DFT results

In2Se3 (space group Imm2) by r²SCAN+rVV10 -> E_form -0.66 eV atom⁻¹; vs measured: In2Se3 (SOL-A): formation enthalpy = -78 kcal/mol (298 K)
GeMoO4 (space group C2/m) by r²SCAN0 -> E_form -1.96 eV atom⁻¹
La3RuIn (space group P63/mmc) by PBEsol -> E_form -0.39 eV atom⁻¹
Gd3CuO6 (space group P-1) by r²SCAN+U -> E_form -3.02 eV atom⁻¹
RuTaO4 (space group I4_1md) by r²SCAN -> E_form -2.22 eV atom⁻¹
Sc6FeAs2 (space group P-62m) by r²SCAN -> E_form -0.74 eV atom⁻¹
Zr2TiC2 (space group C2/m) by r²SCAN -> E_form -0.83 eV atom⁻¹
YMn2Si2 (space group I4/mmm) by r²SCAN -> E_form -0.63 eV atom⁻¹